According to DFT (PBEsol), AuCs$_5$AsP [R$\bar{3}$m] (R$\bar{3}$m ordered phase, 100% dissimilar pairs) has a hole effective mass (harmonic mean over directions) of 0.620 mₑ and an energy difference ΔE with respect to the R3m ordered configuration of -0.019 meV per atom.
According to DFT-LDA, LiSn2Cl5 [P1] (remark: doubtful) has a hole effective mass (harmonic mean over directions) of 1.009 mₑ.
At the r2SCAN meta-GGA level, RhAgK$_2$Cl$_6$ [Fm$\bar{3}$m] shows a hole effective mass (harmonic mean over directions) of 2.496 mₑ.
According to AM05, AgNaI$_6$ [P$\bar{1}$] ((001) plane strained biaxially by +0.75%) (remark: doubtful: it relaxed to a cell whose proportions differ from the given one's by over 8%) has a hole effective mass (harmonic mean over directions) of 0.228 mₑ, a strain energy of 0.197 meV per atom and an average in-plane stress (tensile positive) of 0.100 GPa.